{"formula": "Hf4CP4", "sg": "I4/mmm", "xc": "PET-OMat-S+D3(BJ) (machine-learned potential)", "volume [Å³/atom]": 23.1}